Simulation summary

PET-MAD-S 1.6 (machine-learned potential) predicts that Hf₂Si₃C₅ in R3m has a lowest optical-branch frequency at the BZ center (negative for an imaginary mode) of 42.79 cm-1.
LDA gives a sheet of TiSnSSe3 (+2% uniaxial strain along a shortest lattice vector) a work function φ of 5.90 eV.
LDA predicts that YSi₂NbO₈ in I-4 has a theoretical minimum direct band gap of 2.837 eV.
SevenNet-l3i5 (machine-learned potential) predicts that TiNbO₄ in Pmn2₁ (-2.4% biaxial strain parallel to (100)) has a cell volume per atom of 11.2 Å^3/atom.
PBE+U predicts that La₂FeO₄ in Cmce has a net spin moment of 0.00 μB per atom.
MACE-MPA-0 (machine-learned potential) predicts that HfMo₃N₄ in P2/m has a cell volume per atom of 10.6 Å^3/atom.
PET-MAD-S 1.6 (machine-learned potential) gives HfTi3Si8 in Amm2 a cell volume per atom of 14.6 Å^3/atom.
MACE-MPA-0 (machine-learned potential) gives Ag₄CuNiSb₂ in Pmm2 an E_form of 0.09 eV atom⁻¹.
r²SCAN+rVV10 predicts that NiO₈ICl in R3 has a theoretical E_g of 2.05 eV.
MACE-MPA-0 (machine-learned potential) predicts that barium titanium sulfide (BaTiS₃) in P3m1 has a single-crystal elastic constant C11 of 29.31 GPa, a single-crystal elastic constant C12 of 85.29 GPa, a single-crystal elastic constant C13 of 26.23 GPa, a single-crystal elastic constant C33 of 51.29 GPa and a single-crystal elastic constant C44 of 15.59 GPa.
PBEsol predicts that ordered Mg₀.₅Zn₀.₅O in P3m1 (ordered P3m1 structure with 17% unlike-atom pairs) has a cell volume per atom of 11.9 Å^3/atom.
PET-OMAD-S (machine-learned potential) gives ordered Sc₀.₇₅Ga₀.₂₅N in Pm-3m a Hill shear modulus of 152.1 GPa, a polycrystalline Young's modulus (Hill) of 362.1 GPa, a single-crystal elastic constant C11 of 383.2 GPa, a single-crystal elastic constant C12 of 100.8 GPa, a single-crystal elastic constant C44 of 159.8 GPa and a Poisson's ratio (Hill) of 0.190.
PBE predicts that ordered PbS₀.₅Se₀.₅ in R-3m has a total-energy difference E − E_R3m of -179.2 meV per atom.
r2SCAN predicts that Sn4Cd2Se3Te3 in P2/m (at 4 GPa) has a length of lattice vector a of 7.347 Å, a lattice parameter b of 4.257 Å, a c-axis lattice parameter of 10.25 Å, a theoretical density of 6.833 g/cm³, an average nearest-neighbor distance of 2.923 Å and an average distance from the Cd site to its 6 nearest neighbors of 2.937 Å.
r2SCAN gives Rb2Mn4O9 in P42/m a maximum local spin moment of 2.740 μB.
MACE-MPA-0 (machine-learned potential) predicts that Ba₄GeSeTe₄ in R3m has a lowest optical-branch frequency at the BZ center (negative for an imaginary mode) of -76.93 cm-1.